Calculated properties

## NbV5C3 (C2/m), (010) surface
r²SCAN results
surface energy γ: 2.81 J m⁻²

## La$_{2}$Po$_{2}$O$_{7}$ (Fd-3m), (3 3 1) facet
r²SCAN results
surface energy γ: 0.65 J m⁻²

## Zn$_{3}$In$_{3}$As$_{4}$Te$_{2}$ (P-4m2), (0 0 1) facet
r2SCAN+rVV10 results
surface energy γ: 0.62 J m⁻²

## CaLaAl$_{3}$O$_{7}$ (calcium lanthanum aluminum oxide) (P2$_{1}$), (1 0 -2) facet
r²SCAN results
surface energy γ: 1.29 J m⁻²

## hexagonal GdInO$_{3}$, (21-30) facet
r²SCAN results
surface energy γ: 1.12 J m⁻²

## Ba3Pt7Au8 (Cmmm), (111) surface
r²SCAN results
surface energy γ: 1.17 J m⁻²

## MgZn$_{2}$Be$_{3}$S$_{6}$ (magnesium zinc beryllium sulfide) (Pna2$_{1}$), (1 2 0) facet
r²SCAN results
surface energy γ: 0.55 J m⁻²

## Pd$_{4}$Sb (palladium antimonide) (R-3m), (01-12) facet
r²SCAN results
surface energy γ: 1.18 J m⁻²

## BaYPd$_{4}$Ge$_{2}$Si$_{2}$ (P4/mmm), (0 0 1) facet
r²SCAN results
surface energy γ: 0.80 J m⁻²

## Ni$_{10}$In$_{6}$PbGe$_{10}$ (nickel indium lead germanide) (Amm2), (0 1 0) facet, spin-unpolarized
PBEsol results
surface energy γ: 0.41 J m⁻²

## GaAl$_{2}$N$_{3}$ (gallium aluminum nitride) (Cmc2$_{1}$), (1 0 0) facet
r2SCAN+rVV10 results
surface energy γ: 2.46 J m⁻²

## Ge$_{2}$Si$_{5}$H$_{2}$ (Cmcm), (1 0 0) facet
r2SCAN+D4 results
surface energy γ: 0.10 J m⁻²

## GeP$_{2}$N$_{4}$ (Pna2$_{1}$), (1 1 0) facet
r2SCAN+rVV10 results
remark: may be polar
surface energy γ: 1.36 J m⁻²

## Zn$_{2}$P$_{2}$Se$_{6}$ (R-3), (01-15) facet
r²SCAN results
surface energy γ: 0.12 J m⁻²

## UHf$_{3}$C$_{4}$ (uranium hafnium carbide) (Cmmm), (0 2 1) facet
r²SCAN results
surface energy γ: 1.58 J m⁻²

## Al$_{2}$GeO$_{5}$ (Cc), (3 1 0) facet
r²SCAN results
surface energy γ: 1.76 J m⁻²

## CaIr$_{2}$Si$_{2}$ (calcium iridium silicide) (Pnma), (1 0 1) facet
r²SCAN results
surface energy γ: 1.42 J m⁻²

## YMg5 (P21/m), (010) surface
r²SCAN results
surface energy γ: 0.82 J m⁻²

## Hf5Sn4 (P63/mcm), (10-10) surface
r²SCAN results
surface energy γ: 1.41 J m⁻²

## Zr15Ag2Hg2Sb (R-3c), (10-14) surface
r2SCAN+rVV10 results
surface energy γ: 1.97 J m⁻²

## GaSbTe (Pnma), (101) surface
r²SCAN results
surface energy γ: 0.36 J m⁻²

## As2S3 (Ia-3), (211) surface
r2SCAN+rVV10 results
surface energy γ: 0.37 J m⁻²

## BiAlO3 (Pmc21), (120) surface
r²SCAN results
surface energy γ: 1.14 J m⁻²

## β-Zn$_{3}$(PO$_{4}$)$_{2}$ (P2$_{1}$/c), (1 2 0) facet
r²SCAN results
surface energy γ: 0.65 J m⁻²

## Ta4NbWRe4 (I4/mmm), (116) surface
r²SCAN results
surface energy γ: 3.69 J m⁻²

## NiHf15O32 (P1), (-311) surface, no spin
r²SCAN results
remark: may be polar
surface energy γ: 1.35 J m⁻²

## intermetallic Mg$_{2}$CuZn$_{3}$ (P6$_{3}$/mmc), (11-20) facet
r²SCAN results
surface energy γ: 1.26 J m⁻²

## KTa2S4 (Pmmn), (010) surface
r²SCAN results
surface energy γ: 0.37 J m⁻²

## CsReO$_{4}$ (cesium rhenium oxide) (Pbcn), (0 1 0) facet
r2SCAN+rVV10 results
surface energy γ: 0.17 J m⁻²

## SrLaMgTaO6 (P21), (010) surface
r²SCAN results
surface energy γ: 1.47 J m⁻²

## Hf$_{4}$Ir$_{2}$Pd$_{2}$Sn$_{2}$SbAs (C2), (3 1 -1) facet
r²SCAN results
remark: may be polar
surface energy γ: 1.77 J m⁻²

## Mg$_{2}$RhSnSbO$_{8}$ (C2), (1 0 0) facet
r²SCAN results
surface energy γ: 0.79 J m⁻²